Computed values

According to r²SCAN ΔSCF on r²SCAN+rVV10 geometries, a V atom (in ClHO2V; bonded to 2 O and Cl, and to O of the surface) of the adsorbed product of the step O-VOCl2* + H2O → O-VOCl(OH)* + HCl (earlier: VOCl3 binds at O-H and loses Cl as HCl) on hydroxylated α-cristobalite SiO2(101) (single silanols, 4.9 OH/nm²) (coverage 0.61 per nm²) (remark: not checked against measurements; the product may have lower forms; less sure, as electrons probably drifted into a level that the hole pulls down; less sure for a transition metal in a compound) has a core-level V 2p3/2 binding-energy shift (relative to V bonded to O and 3 Cl in gaseous VOCl3) of -0.94 eV and a final-state (screening) part of the V 2p3/2 shift (relative to V bonded to O and 3 Cl in gaseous VOCl3) of -0.54 eV.
According to PBEsol ΔSCF on r²SCAN+rVV10 geometries, a V atom (in Cl2OV; bonded to O and 2 Cl, and to Si of the surface) of the adsorbed product of the step Si-H* + VOCl3 → Si-VOCl2* + HCl on H/Si(100)-(2×1) (1 ML, one H per dimer atom) (coverage 0.85 per nm²) (remark: not checked against measurements; the product may have lower forms; less sure, as electrons probably drifted into a level that the hole pulls down; less sure for a transition metal in a compound) has a core-level V 2p3/2 binding-energy shift (relative to V bonded to O and 3 Cl in gaseous VOCl3) of -4.43 eV.